First-principles data

| Formula | Symmetry | Method | Result |
|---|---|---|---|
| hexagonal FeHf2As2 | #194 | DFT (r2SCAN) | gain of a spin spiral over the lowest collinear order 0.0 meV per magnetic atom; twist of the spin spiral 0 ° per nm; angle from collinear of the spiral's nearest spins that turn 0.00 ° |
| orthorhombic ZrFeF7 | #70 | r²SCAN+U+rVV10 | density 4.06 g/cm³; energy above competing phases 24 meV/atom |